Simulation summary

DFT-r2SCAN gives MgGaRhO4 (P4122) an effective mass of conduction electrons within the a–b plane of 0.61 m_e and an electron effective mass along the c axis of 6.0 m_e.